Simulation summary

Q: What does LAK on r²SCAN geometries give for an O atom (bonded to 2 In, 1 Ga and 1 Zn; 2.55 Å from the defect) at interstitial H (charge -1; as H on metal; nearest metals Ga at 1.6 Å, Zn at 2.0 Å, Ga at 2.6 Å, Zn at 3.1 Å and In at 3.2 Å) in reduced-density amorphous InGaZnO4 (ρ = 5.53 g cm⁻³) (remark: such values missed their lab check; a learned potential made the glass; usually not the lowest form at this charge)?
A: The C_Q (e²qQ/h) of ¹⁷O is -1.94 MHz.

Task: estimate the DFT-r2SCAN result for an O atom (bonded to 1 In and 3 Zn; 3.58 Å from the defect) at an O vacancy holding one H (charge -1; as H on metal; the missing O was bonded to 3 In and 1 Zn; nearest metals In at 1.7 Å, Zn at 2.0 Å, Zn at 2.2 Å, Zn at 2.7 Å and Zn at 3.0 Å) in amorphous indium-zinc oxide (1:3 In:Zn) (remark: such values missed their lab check; a learned potential made the glass; it may ionize in a larger cell; metals trap two of the electrons, and in HSE06 such forms are almost never as stable as charge +1; the sign means little, as η is near 1).
Answer: C_Q (e²qQ/h) of ¹⁷O 4.13 MHz and EFG asymmetry parameter η 0.97

Task: estimate the HSE06 on r²SCAN geometries result for an O atom (bonded to 3 In and 1 Ga at 1.83 to 2.58 Å) in amorphous In-Ga-Zn oxide (In:Ga:Zn = 2:1:1) (defect-free, quenched sample 5) (remark: such values missed their lab check; a learned potential made the glass).
Answer: C_Q (e²qQ/h) of ¹⁷O 3.96 MHz

Q: What does HSE06 on r²SCAN geometries give for an O atom (bonded to 1 Ga and 3 Zn; 2.80 Å from the defect) at interstitial H (charge -1; as H on metal; nearest metals Zn at 1.7 Å, In at 2.0 Å, Ga at 2.9 Å, Zn at 2.9 Å and Zn at 3.2 Å) in amorphous In-Ga-Zn oxide (In:Ga:Zn = 3:1:2) (remark: such values missed their lab check; a learned potential made the glass; usually not the lowest form at this charge)?
A: The C_Q (e²qQ/h) of ¹⁷O is -2.68 MHz.

Task: estimate the LAK on r²SCAN geometries result for an O atom (bonded to 1 In and 2 Ga; 2.99 Å from the defect) at interstitial H (charge -1; as H on metal; nearest metals Zn at 1.7 Å, In at 2.0 Å, In at 2.6 Å, Zn at 3.0 Å and Ga at 3.1 Å) in amorphous In-Ga-Zn-O (In:Ga:Zn = 1:2:1) (remark: such values missed their lab check; a learned potential made the glass; usually not the lowest form at this charge).
Answer: C_Q (e²qQ/h) of ¹⁷O 4.38 MHz

Q: What does DFT-r2SCAN give for an O atom (of a hydroxyl; neighbours In at 2.19 Å (which has 6 O), In at 2.20 Å (6 O); H at 0.983 Å; 0.98 Å from the defect) at interstitial H (charge +1; as a hydroxyl; nearest metals In at 2.4 Å, In at 2.8 Å, In at 2.8 Å, In at 2.9 Å and Ga at 3.0 Å) in amorphous In-Ga-Zn-O (In:Ga:Zn = 4:1:1) (remark: such values missed their lab check; a learned potential made the glass; the sign means little, as η is near 1)?
A: The C_Q (e²qQ/h) of ¹⁷O is 4.76 MHz and the EFG asymmetry parameter η is 0.93.

Task: estimate the HSE06 on r²SCAN geometries result for an O atom (bonded to 1 In and 2 Zn; 2.62 Å from the defect) at interstitial H (charge -1; as H on metal; nearest metals Zn at 1.6 Å, In at 1.9 Å, Zn at 2.7 Å, Zn at 2.8 Å and Zn at 2.8 Å) in amorphous In-Zn oxide (In:Zn = 1:2) (remark: such values missed their lab check; a learned potential made the glass; the structure isn't a minimum in HSE06; usually not the lowest form at this charge; the sign means little, as η is near 1).
Answer: C_Q (e²qQ/h) of ¹⁷O 4.21 MHz

Q: What does DFT-r2SCAN give for an O atom (bonded to 1 Ga and 3 Zn at 1.87 to 2.14 Å) in amorphous In-Ga-Zn-O (In:Ga:Zn = 1:3:6) (defect-free, quenched sample 2) (remark: such values missed their lab check; a learned potential made the glass)?
A: The C_Q (e²qQ/h) of ¹⁷O is 2.27 MHz and the EFG asymmetry parameter η is 0.03.